First-principles data

| compound | symmetry | case | method | remark | result | lab value |
|---|---|---|---|---|---|---|
| hexagonal YGaO3 | P63cm | Te substituting for Ga, 1 in 6 | r2SCAN | doubtful: the cell isn't fully relaxed | net spin magnetic moment per cell 1 μB; maximum spin magnetic moment on a single atom 0.187 μB | - |
| HfMoSb₄ (hafnium molybdenum antimonide) | Cm | - | r2SCAN+SOC | doubtful: it includes the strain energy of another functional's geometry | formation enthalpy -0.24 eV/atom | - |
| Cd₄HgS₂Se₃ | P1 | neutral mercury self-interstitial (Hgᵢ), 30-atom supercell, elemental reference states | r2SCAN | - | formation energy 2.13 eV | - |
| half-Heusler TiPtGe | F-43m | Lu substituting for Pt, 6.25% Lu | HSE06 | doubtful: the cell's symmetry or starting geometry may have kept it from a lower structure | theoretical largest spacing between adjacent energy levels near the Fermi level 0.833 eV; theoretical energy of the lowest unoccupied state relative to the highest occupied state 0.833 eV; net spin magnetic moment per cell 3 μB; maximum spin magnetic moment on a single atom 0.742 μB | - |
| Hf3Zr3C2N4 | P3m1 | neutral Zr vacancy (site 1 of 3), 36-atom cell | r2SCAN | - | DOS within ~0.4 eV of EF 0.237 states/eV per atom | - |
| boron monoselenide | Fmm2 | two-dimensional crystal, thickness of 2 layers | LDA | doubtful | electron band mass 0.32 m_0 | - |
| Cu₂S₄SiSr (100) | I4̄2m | film thickness 15.3 Å | PET-OMAD-S (machine-learned potential) | - | surface energy 0.39 J m-2 | - |
| La₂AuCu₂ intermetallic | P4/mbm | neutral copper self-interstitial (Cuᵢ), 30-atom supercell, elemental reference states | PET-OMat-S (machine-learned potential) | - | formation energy 0.82 eV | - |
| ScRuPtSn intermetallic | I4̄m2 | (100) surface, film thickness 10.7 Å | HISS | - | work function Φ 4.03 eV | - |
| Pd2Cu7 | P-31m | - | r2SCAN | - | cell length a 4.527 Å; c 6.265 Å; mass per unit volume 9.823 g/cm3; avg. NN distance rNN 2.532 Å; minimum atomic pair distance r_min 2.494 Å | - |
| ZrTi₂WC₄ (zirconium titanium tungsten carbide) | C2/m | - | LDA | - | theoretical E_gap 0.00 eV | - |
| Ag₄BiSb (silver bismuth antimonide) | F4̄3m | neutral silver vacancy (V_Ag), 24-atom supercell, elemental reference states | r2SCAN | doubtful | formation energy 0.31 eV | - |
| Zr₄N₅ (zirconium nitride) | C2/m | neutral nitrogen vacancy (V_N) (6-fold site), 27-atom cell, N-rich growth conditions | r2SCAN+SOC | - | formation energy 4.14 eV | - |
| tricopper silicide | P6₃/mmc | - | HSE06 | doubtful: it includes the strain energy of another functional's geometry | formation enthalpy -0.05 eV/atom | Cu3Si (phase not stated): formation enthalpy -13.6 kJ/mol |
| MgIn₂Y₃Zn₃ intermetallic | Amm2 | - | r2SCAN | - | mass per unit volume 5.958 g/cm3; avg. NN distance rNN 2.867 Å; cell length a 4.356 Å; length of lattice vector b 12.59 Å; c 7.289 Å; Mg–neighbour distance averaged over the 12 closest atoms 3.135 Å | - |
| Cr2Pd2C | R-3m | - | r2SCAN | - | atomic volume 11.7 Å^3/atom | - |